Computed values

According to transition-state theory on rev-vdW-DF2//r2SCAN+rVV10, the reaction [C6H6N]* + Hf(MeCp)2Me2 → Me* + [C6H6N]Hf(MeCp)2Me* (Hf(MeCp)2Me2 = dimethylbis(methylcyclopentadienyl)hafnium) at a full inhibitor layer of aniline (bound by aniline → C6H6N* + ½ H2; 1.9 per nm²), less one molecule per cell, on Ru(0001) (clean surface) (cell footprint 1.57 nm², gas pressure set to 10 Pa) (remark: not checked against measurements; from a constrained structure, not a true saddle; the product can fall back, so it assumes a further step that takes 1 s; the true top may be higher; with estimated vibrations) has a base-10 logarithm of the per-site net rate in s⁻¹ at 150 °C, assuming no competing reactions of -2.3, a base-10 logarithm of the per-site net rate in s⁻¹ at 250 °C, assuming no competing reactions of -1.7 and a base-10 logarithm of the per-site net rate in s⁻¹ at 350 °C, assuming no competing reactions of -1.5.

According to r2SCAN+rVV10, the reaction Hf(NMe2)4 → C8H23HfN4* + H* (by C-H scission; Hf(NMe2)4 = tetrakis(dimethylamido)hafnium) at a full inhibitor layer of phenylphosphonic acid (bound by PhPO3H2 → PC6H6O3* + ½ H2; 2.0 per nm²), less one molecule per cell, on bare W(110) (1.48 nm² cell) has a reacting C···H separation at the transition state of 1.49 Å, a reacting H···W separation at the transition state of 1.80 Å and a reacting C···W separation at the transition state of 2.39 Å.

According to rev-vdW-DF2//r2SCAN+rVV10, the reaction MoF6 → MoF5* + F* on TiN(111), with a full layer of NH in the places of the next N (0.93 nm² cell) (remark: r2SCAN+rVV10 missed its lab check on barriers; a structure isn't fully relaxed; crowded by its periodic images; the adsorbed molecule is an ion) has a barrier height measured from the adsorbed state of 1.31 eV.

At the transition-state theory on r2SCAN+rVV10 level, the reaction O-H* + HfCp(NMe2)3 → O-Hf(C5H5)(NMe2)2* + HNMe2 (HfCp(NMe2)3 = (cyclopentadienyl)tris(dimethylamido)hafnium) on OH-terminated α-cristobalite SiO2(101) (single silanols, 4.9 OH/nm²) (cell footprint 1.63 nm², gas pressure set to 10 Pa) (remark: this method missed its lab check on sticking probabilities; a lower path may exist) shows an Arrhenius activation energy at 250 °C, relative to the adsorbed state of 0.06 eV, a base-10 logarithm of the unimolecular rate constant from the adsorbed state in s⁻¹ at 250 °C of 12.2, a base-10 logarithm of the reverse rate coefficient in s⁻¹ at 250 °C of 4.6 and a log10 of the probability of reaction per gas-surface collision at 250 °C of 0.0.

According to transition-state theory on rev-vdW-DF2//r2SCAN+rVV10, HfCl4 adsorbed on a full inhibitor layer of hexafluoroacetylacetone (enol) (bound by Hhfac + OH* → C5HO2F6* + H2O; 2.5 per nm²), less one molecule per cell, on amorphous HfO2 surface bearing 6.7 OH groups per nm² (1.19 nm² periodic slab model) (remark: not checked against measurements; one patch of a glass that a learned potential made; the reference layer relaxed to a lower form; with estimated vibrations) has an activation energy for molecular desorption from the Arrhenius equation at 250 °C of 1.04 eV, a decadic logarithm of the molecular desorption rate constant in s⁻¹ at 150 °C of 4.8, a decadic logarithm of the molecular desorption rate constant in s⁻¹ at 250 °C of 7.1 and a decadic logarithm of the molecular desorption rate constant in s⁻¹ at 350 °C of 8.7.

At the transition-state theory on optB88-vdW//r2SCAN+rVV10 level, the reaction Ru(PhEt)(Et-chd) → RuC8H12* + C8H10* (Ru(PhEt)(Et-chd) = (1-ethyl-1,4-cyclohexadiene)(ethylbenzene)ruthenium) on Cu(111) (clean surface) (cell footprint 1.48 nm², gas pressure set to 10 Pa) (remark: r2SCAN+rVV10 missed its lab check on sticking probabilities; a by-product's leaving isn't counted; a structure isn't fully relaxed; an approximate top, which may be no true saddle; the product can fall back, so it assumes a further step that takes 1 s; with estimated vibrations) shows a base-10 logarithm of the per-site net rate in s⁻¹ at 150 °C, assuming no competing reactions of 2.6, a base-10 logarithm of the per-site net rate in s⁻¹ at 250 °C, assuming no competing reactions of 1.6, a base-10 logarithm of the per-site net rate in s⁻¹ at 350 °C, assuming no competing reactions of -0.4 and a base-10 logarithm of the per-site net rate in s⁻¹ at 450 °C, assuming no competing reactions of -2.0.